| Crystal | Space group | Theory | Remark | Result |
|---|---|---|---|---|
| AlCrBa₂O₅ | Imma | PBE+U | - | calculated k-mesh bandgap (can be wider than the actual bandgap, values under 0.1 eV given as 0) 2.42 eV |
| B₄AlNAs₄ | R3m | DFT (PBEsol) | without LO-TO splitting | highest-frequency Γ mode without LO–TO splitting 889 cm-1 |